First-principles data

formula	symmetry	system	method	remark	result
LaRhAsF	P4/nmm	-	r2SCAN	-	density of electronic states g(E) within roughly 0.2 eV on either side of the Fermi level 0.432 states/eV per atom
orthorhombic PdHfSb	#62	(010) surface plane, film thickness 6.5 Å	BLYP	-	density of electronic states g(E) within roughly 0.2 eV on either side of the Fermi level 0.471 states/eV per atom
tetragonal Zn5Pd4Hf	#123	-	r2SCAN+SOC	-	density of electronic states g(E) within roughly 0.2 eV on either side of the Fermi level 0.384 states/eV per atom
V2In	I4/mmm	(100) surface, 4.7 Å film	HSE12s	-	density of electronic states g(E) within roughly 0.2 eV on either side of the Fermi level 0.661 states/eV per atom
Mo3Ru5	P-6m2	(11-20) surface, 4.1 Å film	HISS	-	density of electronic states g(E) within roughly 0.2 eV on either side of the Fermi level 0.501 states/eV per atom
tetragonal AgTa8	#139	-	PBEsol	-	density of electronic states g(E) within roughly 0.2 eV on either side of the Fermi level 0.880 states/eV per atom; arithmetic mean of the Voigt and Reuss shear moduli 64.84 GPa; Young's modulus (Voigt–Reuss–Hill average) 175.7 GPa; C11 253.7 GPa; C12 187.3 GPa; C13 164.4 GPa
rhombohedral Au3Ba4	#166	-	r2SCAN+rVV10	-	density of electronic states g(E) within roughly 0.2 eV on either side of the Fermi level 0.774 states/eV per atom
tetragonal SnFe8	#139	(001) surface plane, film thickness 7.1 Å	PBEsol	-	density of electronic states g(E) within roughly 0.2 eV on either side of the Fermi level 1.017 states/eV per atom; near-EF spin polarization -44.54 %; largest local spin magnetic moment μ_spin 2.777 μB
monoclinic RbO2	#15	(010) surface plane, film thickness 6.8 Å	HSE06	-	density of electronic states g(E) within roughly 0.2 eV on either side of the Fermi level 0.621 states/eV per atom
MgIrAgIn	F-43m	-	r2SCAN+SOC	-	density of electronic states g(E) within roughly 0.2 eV on either side of the Fermi level 0.382 states/eV per atom; mean Fermi speed 7.874 10⁵ m/s
monoclinic AgMoZr6	#12	(100) surface plane, film thickness 4.7 Å	LDA	-	density of electronic states g(E) within roughly 0.2 eV on either side of the Fermi level 1.216 states/eV per atom
tetragonal In5ZnMg4	#123	-	PBEsol	doubtful	density of electronic states g(E) within roughly 0.2 eV on either side of the Fermi level 0.372 states/eV per atom
Ti6Sn2O	Fm-3m	(111) surface, 14.3 Å film	r2SCAN	-	density of electronic states g(E) within roughly 0.2 eV on either side of the Fermi level 1.176 states/eV per atom
tetragonal LaSb	#123	(110) surface plane, film thickness 17.5 Å	MGGAC	doubtful	density of electronic states g(E) within roughly 0.2 eV on either side of the Fermi level 0.400 states/eV per atom
monoclinic Sc3SiTe2	#12	(010) surface plane, film thickness 12.0 Å	r2SCAN	-	density of electronic states g(E) within roughly 0.2 eV on either side of the Fermi level 0.589 states/eV per atom
hexagonal CoRu4Mo	#187	(11-20) surface plane, film thickness 5.4 Å	r2SCAN+rVV10	-	density of electronic states g(E) within roughly 0.2 eV on either side of the Fermi level 1.121 states/eV per atom; near-EF spin polarization 5.18 %; largest local spin magnetic moment μ_spin 2.166 μB